Calculated properties

| Crystal | Symmetry | Case | Functional | ΔE_sub [eV] |
|---|---|---|---|---|
| monoclinic Mg2Pb5S5Se2 | Cm | point defect Te_{S} (site 5 of 5), 1/15 substitution | PBEsol | 0.86 |